First-principles data

compound & space group & theory & remark & result & measured \\
\hline
tetragonal AsCd$_4$I$_2$P & I$\bar{4}$2m & r2SCAN+rVV10, harmonic & - & r2SCAN-calculated lowest optical vibrational frequency at Γ (minus sign for imaginary modes) 36 cm^-1; ω$_{max}$(Γ) (r2SCAN, no LO-TO splitting) 336 cm^-1; lowest phonon frequency at cell-doubling wave vectors from r2SCAN (negative values denote imaginary modes) 19 cm^-1; max. imag. phonon freq. (r2SCAN, listed as negative, 0 if none) 0 cm^-1; maximum phonon frequency (r2SCAN) 346 cm^-1; avg. phonon freq. (DFT, r2SCAN) 119 cm^-1 & - \\
monoclinic O$_5$RhTiY & C2/c & DFT (r2SCAN) & - & calculated density 5.35 g/cc; formation energy ΔE$_{cp}$ relative to the most competing phases 143 meV atom⁻¹; cohesive energy 6.21 eV per atom & - \\
cubic CaS$_2$Sr & Fd$\bar{3}$m & DFT (r2SCAN) & - & magnetic moment 0.00 Bohr magnetons per atom & - \\
monoclinic MgNi$_2$Pd$_9$Te$_2$ & Pm & DFT (r2SCAN) & - & ΔE$_f$ -0.26 eV per atom & - \\
Ca3MgTcO6 & R-3c & DFT (r2SCAN) & - & ΔE$_f$ -2.76 eV per atom & - \\
Sc5C2 & R-3m & DFT (r2SCAN) & the magnetic order is undecided & maximum local magnetic moment 0.49 Bohr magnetons; net magnetization 0.09 T; magnitude of the spin polarisation P at the Fermi energy 27 %; energetic preference for ferromagnetism over the lowest-lying alternative ordering 1 meV per magnetic atom & - \\
rhombohedral LaMnNi$_2$ & R$\bar{3}$m & DFT (r2SCAN) & - & magnetic moment 0.97 Bohr magnetons per atom & - \\
orthorhombic B$_5$C$_2$ & Aea2 & derived from r2SCAN and from AFQMC on cohesion (with the RPA's size correction) & - & E$_{coh}$/V (AFQMC) 0.929 eV/Å³ & - \\
triclinic AgF$_{14}$Fe$_4$ & P$\bar{1}$ & a test of r2SCAN+U's magnetic order (no splitting calculated) & not an altermagnet & HSE06 mean altermagnetic band splitting 0.000 eV & - \\
rhombohedral Co$_3$Cu$_3$Se$_8$ & R$\bar{3}$m & r2SCAN+DMFT at 600 K with a fixed double counting, paramagnetic & - & DMFT gap in the paramagnetic phase 0.0 eV; mass enhancement m*/m from DFT+DMFT 1.06 & - \\
tetragonal AgAlO$_2$ & I$\bar{4}$m2 & DFT (r2SCAN) & - & calculated electronic band gap 1.97 eV & AgAlO2 (β, cristobalite type): band gap 2.95 eV \\
half-Heusler AsMnNi & - & DFT (r2SCAN) & - & modulus of rigidity 50 GPa; Young's modulus E 132 GPa & - \\